{"formula": "(110) silicon with a SiO2 overlayer", "case": "Si dangling bond (backed by three Si, a centre of the Pb family) near the interface, 0.9 Å into the Si from interface 1, total charge 0, reaction: Si• + HCl → Si-Cl + H", "xc": "HSE06", "remark": "one path at one site in one model; the released atom ends up bonded, not free; not checked against measurements", "initial-state energy on the reaction path, measured from the bare neutral dangling bond and isolated HCl [eV]": 1.12, "E_TS relative to neutral DB + HCl(g) [eV]": 1.38, "energy of the reaction-path end point relative to the neutral dangling bond and HCl at infinite separation [eV]": 0.15, "energy of the separated products relative to the separated reactants [eV]": 0.83}
{"formula": "near-interface Si dangling bond backed by three N, Si3N4 on the polar faces of Al0.25Ga0.75N", "case": "1.0 Å into the amorphous Si3N4 from interface 2, the N face, (000-1), of Al0.25Ga0.75N against Si3N4, total charge 0, reaction: among the atoms of Si• + HCl, a step that breaks N-Si and Si-H and forms N-H and Si-Cl", "xc": "LC-ωPBE", "remark": "one path at one site in one model; the dangling bond's spin starts on another atom; not checked against measurements", "initial-state energy on the reaction path, measured from the bare neutral dangling bond and isolated HCl [eV]": 0.21, "energy of the separated products relative to the separated reactants [eV]": 0.58}
{"formula": "near-interface Ga dangling bond backed by three N, SiO2 on the polar faces of GaN", "case": "0.7 Å into the GaN from interface 1, the Ga face, (0001), of GaN against SiO2, total charge 0, reaction: among the atoms of Ga• + HCl, a step that breaks O-H and forms Ga-Cl", "xc": "r²SCAN", "remark": "one path at one site in one model; not checked against measurements", "initial-state energy on the reaction path, measured from the bare neutral dangling bond and isolated HCl [eV]": -0.37, "energy of the separated products relative to the separated reactants [eV]": 0.69}
{"formula": "undercoordinated Si atom with three O neighbours near the interface of 4H-SiC/SiO2 on the polar faces of the 4H-SiC", "case": "4.6 Å into the amorphous SiO2 from interface 1, the Si face, (0001), of 4H-SiC against SiO2, total charge 0, reaction: Si• + HCl → Si-Cl + H", "xc": "r²SCAN", "remark": "one path at one site in one model; not checked against measurements", "initial-state energy on the reaction path, measured from the bare neutral dangling bond and isolated HCl [eV]": -0.06, "E_TS relative to neutral DB + HCl(g) [eV]": 0.35, "energy of the reaction-path end point relative to the neutral dangling bond and HCl at infinite separation [eV]": -0.23, "energy of the separated products relative to the separated reactants [eV]": -0.19}
{"formula": "O3≡Ge• dangling bond near the GeO2/Ge(001) interface", "case": "3.7 Å into the amorphous GeO2 from interface 2, total charge 0, reaction: Ge• + HCl → Ge-Cl + H", "xc": "HSE06", "remark": "one path at one site in one model; the released atom ends up bonded, not free; an end point may not be fully relaxed; the path dips below its start; not checked against measurements", "initial-state energy on the reaction path, measured from the bare neutral dangling bond and isolated HCl [eV]": 0.00}
{"formula": "three-coordinated Si defect (2 × N, 1 × O neighbors) near the interface of Si(001) with Si2N2O", "case": "3.5 Å into the amorphous Si2N2O from interface 1, total charge 0, reaction: Si• + HCl → Si-Cl + H", "xc": "RPBE", "remark": "one path at one site in one model; an end point may not be fully relaxed; the path dips below its start; not checked against measurements", "initial-state energy on the reaction path, measured from the bare neutral dangling bond and isolated HCl [eV]": 1.95}
{"formula": "Ga dangling bond back-bonded to three N atoms near the Al2O3/Al0.25Ga0.75N(0001) interface", "case": "0.9 Å into the Al0.25Ga0.75N from interface 1, the Ga face, (0001), of Al0.25Ga0.75N against Al2O3, total charge 0, reaction: Ga• + HCl → Ga-Cl + H", "xc": "LC-ωPBE", "remark": "one path at one site in one model; not checked against measurements", "initial-state energy on the reaction path, measured from the bare neutral dangling bond and isolated HCl [eV]": 2.21, "E_TS relative to neutral DB + HCl(g) [eV]": 2.29, "energy of the reaction-path end point relative to the neutral dangling bond and HCl at infinite separation [eV]": 1.64, "energy of the separated products relative to the separated reactants [eV]": 1.36}
{"formula": "threefold-coordinated Si atom bonded to two Si and one O, close to the Al2O3/Si(001) interface", "case": "0.6 Å into the Si from interface 1, the upper (001) face of Si against Al2O3, total charge 0, reaction: Si• + HCl → Si-Cl + H", "xc": "HSE06", "remark": "one path at one site in one model; the released atom ends up bonded, not free; not checked against measurements", "initial-state energy on the reaction path, measured from the bare neutral dangling bond and isolated HCl [eV]": 1.20, "energy of the separated products relative to the separated reactants [eV]": 1.08}